Simulation summary

Fe5YB2 (103) (Immm, No. 71) | RPBE | adsorption energy of O by RPBE -0.838 eV